Computed values

amorphous SiO2 with 4.1 F per nm², etch step (*O)SiF3 + CF2(g) → SiF3-CF2-*O (CF2 inserting into the Si-O back bond; once the site has reacted with 1 HF), at a site with one Si that starts bonded to F at 1.56, F at 1.57, F at 1.57 and O at 1.61 Å, whose 1.61 Å bond breaks, 1.45 nm² cell by transition-state theory on RPBE//r²SCAN+rVV10 (remark: r2SCAN+rVV10 missed its lab check on barriers; one patch of a glass that a learned potential made; one site of one small amorphous model; the surface is metastable, as it has a lower form) -> log base 10 of the number of barrier crossings per second per open site from the gas at 25 °C and 1 Torr -19.6, log base 10 of the number of barrier crossings per second per open site from the gas at 250 °C and 1 Torr -11.2, log base 10 of the number of barrier crossings per second per open site from the gas at 600 °C and 1 Torr -6.5
Ge(100)-(2×1), with one H on each dimer atom, etch step (*Ge)GeF3 + HCl(g) → *GeH + GeClF3(g) (HCl breaking the last Ge-Ge back bond; once the site has reacted with 2 HF), 1.28 nm² cell by transition-state theory on rev-vdW-DF2//r²SCAN+rVV10 (remark: r2SCAN+rVV10 missed its lab check on barriers; other bonds change too) -> log base 10 of the number of barrier crossings per second per open site from the gas at 25 °C and 1 Torr -18.3, log base 10 of the number of barrier crossings per second per open site from the gas at 250 °C and 1 Torr -9.3, log base 10 of the number of barrier crossings per second per open site from the gas at 600 °C and 1 Torr -4.4, log₁₀ of the surface reaction rate constant k (s⁻¹) from the adsorbed state at 25 °C -13.0, log₁₀ of the surface reaction rate constant k (s⁻¹) from the adsorbed state at 250 °C -2.4, log₁₀ of the surface reaction rate constant k (s⁻¹) from the adsorbed state at 600 °C 3.3
clean Si(001)-2×1, with one Ge atom just under the site, reaction SiH4(g) → SiH3* + H* (dissociative adsorption) at the two atoms of one dimer (bare Si and bare Si), 2.36 nm² cell by transition-state theory on r²SCAN+rVV10 (remark: this method missed its lab check on barriers) -> decadic logarithm of the rate per available site in 1/s, from the gas phase over the barrier, at 1 Torr and 400 °C 3.8, decadic logarithm of the rate per available site in 1/s, from the gas phase over the barrier, at 1 Torr and 600 °C 3.6, decadic logarithm of the rate per available site in 1/s, from the gas phase over the barrier, at 1 Torr and 800 °C 3.6, decadic logarithm of the rate per available site in 1/s, from the gas phase over the barrier, at 1 Torr and 1000 °C 3.6, log10 k (s⁻¹) for barrier crossing from the adsorbed state, 400 °C 10.4, log10 k (s⁻¹) for barrier crossing from the adsorbed state, 600 °C 10.8
H-covered Si(001)-2×1, reaction AsH3(g) + H* → AsH2* + H2(g) (exchange with a surface group; the two bonds swap partners) at a surface Si atom, 2.36 nm² cell by transition-state theory on ωB97M-V//r²SCAN+rVV10 (remark: not checked against measurements) -> decadic logarithm of the rate per available site in 1/s, from the gas phase over the barrier, at 1 Torr and 400 °C -13.5, decadic logarithm of the rate per available site in 1/s, from the gas phase over the barrier, at 1 Torr and 600 °C -9.7, decadic logarithm of the rate per available site in 1/s, from the gas phase over the barrier, at 1 Torr and 800 °C -7.2, decadic logarithm of the rate per available site in 1/s, from the gas phase over the barrier, at 1 Torr and 1000 °C -5.5, log10 k (s⁻¹) for barrier crossing from the adsorbed state, 400 °C -5.7, log10 k (s⁻¹) for barrier crossing from the adsorbed state, 600 °C -1.6